Computed values

1. ScBr3* → ScBr2* + Br* on the Sc/Si-terminated ScSi(010) surface (lattice constants c < a < b): harmonic transition-state theory on r2SCAN+rVV10//rev-vdW-DF2 (remark: the same calculation in rev-vdW-DF2 missed its lab check on barriers) log10 k_f(200 °C) in s⁻¹ 6.0, log10 k_f(300 °C) in s⁻¹ 7.2, log10 k_f(400 °C) in s⁻¹ 8.0, log10 of the reverse rate constant in s⁻¹ at 300 °C, per site at unit coverages 10.3, log₁₀ of the surface reaction probability per collision from the gas phase at 300 °C 0.0
2. InP (F-43m) with N on 1.56% of the P sites (3.1×10²⁰ cm⁻³), periodic array of neutral dopants, at the undoped r2SCAN+rVV10 lattice, no spin-orbit coupling: r²SCAN (remark: not checked against measurements) E_V(doped) − E_V(undoped) with the host cores aligned -0.012 eV, remaining spectral weight at the top of the valence band 98 %, fraction of the valence band edge state on nitrogen 0.6 %, change in CBM energy due to doping, with the host atom cores as reference -0.280 eV, remaining spectral weight at the bottom of the conduction band 69 %, atom-projected weight of N at the conduction band edge E_C 3.8 %
3. Mo (#229), ordered substitutional alloy with Zn occupying 1/16 of the Mo sites, uncharged Mo15Zn ordered cell, symmetry Pm-3m, pulled along [100] under uniaxial stress: GGA-PBEsol true stress at 1% elongation 3.23 GPa, true stress at 2.5% elongation 7.74 GPa, true stress at 5% elongation 14.3 GPa, true stress at 7.5% elongation 19.6 GPa, true stress at 10% elongation 23.3 GPa, true stress at 12.5% elongation 24.3 GPa
4. bond-breaking step (CH3)2NNH2* → CH3N(CH2)NH2* + hydrogen adatom on iridium (111) with a preadsorbed CH2CHCH2 density of 2.9 nm⁻², slab area 1.03 × 10⁻¹⁴ cm² per cell: rev-vdW-DF2 (remark: the layer rearranges into a higher form than its reference, and a lower one may exist) d_TS(C-H), breaking bond 1.53 Å, ν_imag of the transition state (magnitude, slab frozen) 811 cm-1, net QTAIM charge on the adsorbate in the transition state 0.29 e, ZPVE correction to the forward barrier height -0.16 eV
5. H interstitial in amorphous In-Ga-Sn-Zn-O with atomic ratio In:Ga:Sn:Zn = 2:1:1:2, sample #2 (145 atoms), Fermi level at the CBM, relative to ½H2: HISS (remark: a learned potential made the glass; the activation energy is too high, to judge by measurements on In-Ga-Zn oxides) ΔE_f(min) + ΔE_m(long-range) for charge state +1 0.62 eV
6. one Xe atom on free-standing monolayer h-BN with a 13-atom hole (the three rings about one B) whose 9 rim atoms each carry one H: rev-vdW-DF2 on r2SCAN+rVV10 geometries (remark: r2SCAN+rVV10 missed its lab check on the few such cases measured; partly strain, at r2SCAN+rVV10's lattice constant; only a gas that has settled in a well meets a barrier) transition-state energy E_TS for crossing the membrane, relative to the free gas -0.087 eV
7. GaP (#216), interstitial lithium at a coherent (111) twin boundary, rotational twin, net charge +1, vs. its bulk ground-state site on whichever side of the polar twin plane is lower in energy: HSE06 on r2SCAN geometries (VASP) (remark: not checked against measurements; a relaxation didn't converge; uncertain by about 0.005 eV from the potential step across the fault) site energy at 2.8 Å from the fault center toward the anion face, next to 4 P -0.012 eV
8. m-ZrO2, defect pair of C substituting for O and Cl substituting for O, charge 0, spin 1/2, on the O site with 4 Zr at a mean 2.21 Å and the O site with 3 Zr at a mean 2.09 Å, about C1 symmetry, nucleus: Zr with 6 O at 2.03 to 2.22 Å and 1 Cl at 2.44 Å, 4.71 Å from the atom with the most spin: DD-PBE0 on HSE06 geometries (remark: this charge is never the stable one) Voronoi atomic spin population ρ 0.012 electrons
9. amorphous 5:1:6 indium-gallium-zinc oxide, O atom (bonded to 1 In, 1 Ga and 2 Zn; 2.85 Å from the defect) at interstitial H (charge +1; as a hydroxyl; nearest metals Zn at 2.4 Å, Zn at 2.4 Å, In at 2.6 Å, Ga at 2.7 Å and In at 2.9 Å): r²SCAN (remark: not checked against measurements; a learned potential made the glass; without the cell's charged background, about 0.2 eV higher per unit of positive charge; with the core hole its sign may differ) initial-state O 1s core-level binding energy shift relative to the O average in the defect-free film 1.06 eV, change in the atom's initial-state O 1s binding energy on introducing the defect 0.09 eV
10. one additional Ni atom in an sp²-bonded amorphous BN network, in charge state +1, E_F = (E_VBM + E_CBM)/2, averaged over the most favourable site per cell: PBEsol on r2SCAN geometries (remark: not checked against measurements; the glass is a bond-switching model; the glass settled further in some cells) formation energy in the Ni-rich limit (bulk Ni reference) 1.41 eV, formation energy with μ_Ni set to the energy of an isolated Ni atom -4.05 eV
11. OH-terminated α-cristobalite SiO2(101) with 4.9 single Si-OH groups per nm², band of the free O-H stretch of weakly hydrogen-bonded OH2 bonded to Y (one mode per cell) at the reacting site after the step Y-O-H* + HfCl4 → Y-O-HfCl3* + HCl (earlier: YCp3 binds at O-H and loses Cp as CpH, then H2O replaces the grafted group's Cp with OH, releasing CpH (twice)), computational cell 1.6 nm² in area: rev-vdW-DF2 (remark: one OH had gained or lost an atom beforehand, which the equation doesn't show; the product may have lower forms) mean bond distance of the stretching bonds 0.976 Å
12. interstitial F beneath the Ni-terminated (100) surface of δ-Ni2Si, a, b, c labelled so that b < a < c, 1.9 F atoms per square nanometre, most stable site 2.15 to 4.3 Å beneath the surface: rev-vdW-DF2 (remark: this method missed its lab check on pure metals; the clean slab may be magnetic; metastable, as a structure with a displaced host atom lies lower) formation energy of absorbed fluorine from HF(g) with ½ H2(g) as byproduct (negative means exothermic) 3.30 eV